Computed values

formula & system & method & remark & highest occupied electronic level measured from that of the polar Pca2_1 film, with energies lined up at the anions [eV] & lowest unoccupied level relative to that of the polar Pca21 film, aligned at the anions [eV] \\
\hline
antipolar orthorhombic (Pbca) HfO2 with Ce on 12.5% of the cation sites & clamped to the polar phase's (111) plane at -2% biaxial strain, in its own lowest orientation, one quasi-random Hf28Ce4O64 cell & HSE06 on r²SCAN+rVV10 geometries & not checked against measurements & -0.12 & -0.02 \\